DFT results

1. zincblende gallium phosphide, Sb-on-Ga substitution (Sb_Ga), with 1 × 10²⁰ cm⁻³ of charge-neutral defects: r2SCAN + T-matrix and Boltzmann transport (remark: this method missed its lab check; its structure depends on the supercell's size) phonon thermal conductivity at room temperature with the defect's mass mismatch but unchanged force constants 56.8 W/m-K, lattice thermal conductivity at room temperature with defect scattering from force-constant changes only 25.1 W/m-K
2. diamond cubic silicon (space group Fd-3m, #227), S-Ga pair (S_Si–Ga_Si), charge +1, atom: S with 3 Si at 2.36 Å and 1 Ga at 2.64 Å, part of the defect: PBEsol ΔSCF on r2SCAN geometries (remark: such values missed their lab check, which had only other elements; one k-point can split like atoms by about 0.3 eV; less sure, as charge may have moved towards the hole) S 2p BE shift referenced to the sulfur-on-silicon defect with charge 0 0.77 eV
3. Zr-segregated Cu(111)/Ru(0001) coincidence interface, one solute per 0.72 nm² of interface, lattice-matched at 13:12 surface cells with a 16.1° twist, mismatch strain of -2.7% and -2.7% taken up by Ru: DFT-PBEsol (remark: the same calculation in r2SCAN missed its lab check; an idealized interface, with no sites tried inside the Ru; the conductor would break within itself first) free-surface minus interface segregation energy per solute atom (Rice-Wang, negative = embrittling), with the solute on the Ru fracture surface 0.26 eV
4. Heusler LuNi2Sn (space group Fm-3m), r2SCAN structure: HSE06 + Boltzmann transport with a constant mean free path (remark: the same calculation in r2SCAN missed its lab check) weak-field ordinary Hall coefficient at 295 K 3.52 ×10⁻¹⁰ m³/C
5. [Co(C2H7O7P2)(H2O)4]⁺(aq) = [Co(C2H6O7P2)(H2O)4](aq) + H⁺(aq), ligand, in any protonation state: 1-hydroxyethane-1,1-diphosphonate: LC-ωPBE-D3(BJ)/SMD//B3LYP-D4 with no outer waters and a literature proton hydration energy (remark: the same calculation in ωB97M-V/SMD missed its lab check; the method's mean absolute error on like measurements is 4.1 log units) −log₁₀ Ka (T = 25 °C) -0.8
6. N_O in amorphous In-Ga-Zn-O (In:Ga:Zn = 3:1:1), on a fourfold-coordinated O site with In neighbors at 2.12, 2.24, 2.34 and 2.37 Å in the defect-free host: hybrid DFT (HSE06) (remark: a learned potential made the glass; not checked against measurements, and a related check on crystals missed; a single hole may be bound too weakly; one site in one model; includes a lasting rearrangement of the glass) (0/+) defect level below the bottom of the conduction band -0.03 eV, (0/+) defect level above the top of the valence band 2.22 eV
7. a-HfO2-coated a-SiO2, O atom (bonded to 3 Hf at 1.97 to 2.09 Å; 3.8 Å from the defect's centre; 3.2 Å into the amorphous HfO2 from the interface) at an O vacancy (charge +1; spin moment 1 μB; 5.5 Å into the amorphous HfO2 from the interface) in a stack: HSE06 ΔSCF (remark: atoms' shifts narrowly missed their lab check; one small model of the interface; the mean of any spin-split line) O 1s chemical shift relative to the same atom in the absence of the defect 0.27 eV
8. added oxygen atom in amorphous Mo2C, in one cell, at the most stable site, with nearby atoms Mo 2.05, Mo 2.05, Mo 2.06, Mo 2.06, Mo 2.25 Å away: DFT (r2SCAN) (remark: a learned potential made the glass) vibrational frequency ν_min of O (lowest of 3 modes, fixed host) 428 cm⁻¹, second-highest of the three vibrational frequencies of O in the frozen host 571 cm⁻¹, ν_max of the three O modes (host fixed) 573 cm⁻¹